Calculated properties

crystal, symmetry, system, method, result
ordered Ta0.75Nb0.25C, C2/m, +3% biaxial strain in the (001) plane, r2SCAN, longest distance from Ta to its first shell of neighbours 2.288 Å; strain normal to the (001) plane -1.581 %
TaNi3, Pmmn, -, PBE, longest distance from Ta to its first shell of neighbours 2.641 Å
Sc3TaO7, C2221, -1% biaxial strain in the (001) plane, PBE, longest distance from Ta to its first shell of neighbours 2.032 Å; strain normal to the (001) plane 0.729 %
TaNbMo3, Cm, -2% uniaxial strain along [010], PBEsol, longest distance from Ta to its first shell of neighbours 3.227 Å; mean transverse strain 0.574 %
TaNb4CN4, Amm2, -, r2SCAN, longest distance from Ta to its first shell of neighbours 2.229 Å
Ta3Nb4VN8, Cm, +2.4% biaxial strain in the (001) plane, r2SCAN, longest distance from Ta to its first shell of neighbours 2.267 Å; strain normal to the (001) plane -0.981 %
TaTi3Si2Ge2, Pmmm, +4.5% uniaxial strain along [010], r2SCAN, longest distance from Ta to its first shell of neighbours 3.012 Å; mean transverse strain -0.821 %
TiTaSiGe, Pmmm, +1.5% biaxial strain in the (001) plane, PBEsol, longest distance from Ta to its first shell of neighbours 2.953 Å; strain normal to the (001) plane -1.405 %
Ti3TaSi8, Cm, +1.2% uniaxial strain along [010], PBEsol, longest distance from Ta to its first shell of neighbours 2.858 Å; mean transverse strain -0.327 %
TaNbNi2Al4, Cm, at 2.5 GPa, PBEsol, longest distance from Ta to its first shell of neighbours 2.796 Å; change in volume -1.575 %
Ta2NbSi6, C222, +2.4% uniaxial strain along [010], PBEsol, longest distance from Ta to its first shell of neighbours 2.823 Å; mean transverse strain -0.385 %
Ta2O5, Pmmn, +2.4% biaxial strain in the (001) plane, PBEsol, longest distance from Ta to its first shell of neighbours 2.249 Å; strain normal to the (001) plane -0.282 %
ordered Ta0.25Nb0.75P, Pmm2, -1.2% biaxial strain in the (010) plane, r2SCAN, longest distance from Ta to its first shell of neighbours 2.532 Å; strain normal to the (010) plane 0.961 %
LaTaO4, P2/c, -0.5% uniaxial strain along [001], r2SCAN, longest distance from Ta to its first shell of neighbours 2.212 Å; mean transverse strain 0.183 %
ZrTa3Si4, Pmm2, at 4.5 GPa, PBEsol, longest distance from Ta to its first shell of neighbours 2.944 Å; change in volume -3.959 %
V2HfTa2C5, Immm, -1.6% biaxial strain in the (010) plane, r2SCAN, longest distance from Ta to its first shell of neighbours 2.227 Å; strain normal to the (010) plane 0.626 %